With rev-vdW-DF2, we obtain for solid W2Br8S2 (molecular crystal, space group P21/c, 2 formula units per primitive cell) a mean W–S bond distance of 2.103 Å, a mean W–Br bond distance of 2.602 Å, a shortest S···S contact between neighboring molecules of 3.50 Å, an intermolecular d_min(Br···S) of 3.57 Å, a shortest Br···Br contact between neighboring molecules of 3.65 Å and an intermolecular d_min(W···Br) of 4.37 Å.